Calculated properties

| compound | case | functional | remark | energy relative to the preferred form with site symmetry mm2 [eV] | mean nearest-neighbor distance of Pb [Å] | displacement of Pb from the lattice site [Å] |
|---|---|---|---|---|---|---|
| Si3Ge:Pb (P-4m2, [Pb] = 7.5×10²⁰ cm⁻³, 2.08% of Si sites) | ordered alloy, periodic array of neutral dopants, site beside 2 Si and 2 Ge, at the undoped r2SCAN lattice, a competing form, moved to the site beside 4 Si, site symmetry -42m | r2SCAN meta-GGA | not checked against measurements | 0.12 | 2.578 | 0.00 |